Simulation summary

Ga5 In1 P6 in Pmm2, no. 25, neutral P antisite on the Ga site (P_Ga) (site 3 of 3), 24 atoms per supercell by r²SCAN (remark: doubtful) → net spin moment of the cell 0.111 μB, largest spin moment on one atom 0.017 μB
Fe1 S1 Se1 in P21/c, no. 14, neutral native S interstitial (S_i), 24 atoms per supercell by HSE → calculated widest gap near the Fermi level 1.519 eV, calculated gap between filled and empty levels 1.519 eV
Ta3O7F in Cmmm by HISS → calculated band gap 4.56 eV
Hf2 Mo1 Pd1 in Fm-3m, no. 225 by mTASK → density of states within about 0.2 eV of the Fermi level 0.335 states/eV per atom, mean Fermi velocity 4.859 10⁵ m/s
Al1 Fe2 La1 O6 in Imm2, no. 44, (100) face, film thickness 5.6 Å by HSE03 → magnetic moment 1.00 μB/atom
Ge2 Ni2 Yb1 in I4/mmm, no. 139, (100) face, film thickness 4.0 Å by TASK (remark: doubtful) → density of states within about 0.2 eV of the Fermi level 0.621 states/eV per atom
Cd3 Hg1 S8 Zn4 in Pm, no. 6, In-for-Cd substitution (In_Cd) (site 3 of 3), 1 out of 6 by r²SCAN → substitution energy 0.95 eV
Al8 Lu1 Mn4 in C2/m, no. 12, Ni-for-Al substitution (Ni_Al) (14-fold site), 1 out of 16 by r2SCAN+rVV10 → substitution energy 0.81 eV
Nb2 Te1 in C2/m, no. 12, I-for-Te substitution (I_Te) (site 2 of 2), 1 out of 12 by GGA-PBEsol → substitution energy 0.82 eV
delta-WC, Si-for-C substitution (Si_C), doped with 5.56% silicon by r²SCAN → density of states within about 0.4 eV of the Fermi level 0.168 states/eV per atom
Pb1 Se2 Sn3 Te2 in Imm2, no. 44 by TPSSh (remark: doubtful: it includes the strain energy of another functional's geometry) → energy of mixing from Pb2SeTe and Sn2SeTe in the I41/amd structure 3.563 meV/atom
Cu2 Mg4 Ni1 in R-3m, no. 166, (0001) face, film thickness 7.0 Å by r²SCAN → surface energy 0.89 J/m2
Au2 Mg3 Zr1 in Pmc21, no. 26, neutral Zr antisite on the Mg site (Zr_Mg) (next to 5 Au, 4 Mg and 4 Zr), 24 atoms per supercell by GGA-PBEsol → density of states within about 0.4 eV of the Fermi level 0.590 states/eV per atom
Ca2 Hf1 P3 Pt7 in F222, no. 22, Co-for-Pt substitution (Co_Pt) (site 2 of 4), 1 out of 14 by PET-OMat-S (machine-learned potential) → substitution energy 0.85 eV
As3 Ga2 In2 Sb1 in Cm, no. 8, (010) face, film thickness 6.3 Å by r²SCAN → surface energy 0.53 J/m2
Pt2ZnGa2 in P-3m1 by GGA-PBEsol → formation energy -0.57 eV/atom
Co3 Ru1 Ta2 in R-3m, no. 166 by GGA-PBEsol → calculated band gap 0.00 eV
Al1 La2 O6 Sc1 in P21/c, no. 14, Lu-for-Sc substitution (Lu_Sc), 1 out of 4 by r²SCAN → substitution energy 0.68 eV
ScFeRuCP in Cmc21 by GGA-PBEsol → density of states within about 0.4 eV of the Fermi level 0.493 states/eV per atom, energy of mixing from ScFe2CP and ScRu2CP in the Cmcm structure 13.86 meV/atom
Ca2 Pb1 in Pnma, no. 62, (100) face, film thickness 7.4 Å by GGA-PBEsol → calculated smallest direct gap 0.201 eV [measured: bulk Ca2 Pb1 (PbCl2 type, Pnma): band gap 0.46 eV]
VZn7 in Fm-3m, neutral Zn vacancy (next to 2 V and 10 Zn), 32-atom cell by r²SCAN → density of states within about 0.4 eV of the Fermi level 0.390 states/eV per atom, spin polarisation near the Fermi level -14.01 %
Co1 Hf1 Si1 in P4/nmm, no. 129, (100) face, film thickness 11.1 Å by HSE (remark: doubtful: it includes the strain energy of another functional's geometry) → surface energy 2.67 J/m2
4H-Ge in P63/mmc, no. 194, (10-11) face, film thickness: 4.2 Å, termination: H by GGA-PBEsol → surface energy relative to the bulk and H2 molecules 0.391 J/m²
La2Pd3ZnGe4 in P-4m2, neutral Pd vacancy (4-fold site), 30-atom cell, from the pure elements by GGA-PBEsol → formation energy 2.02 eV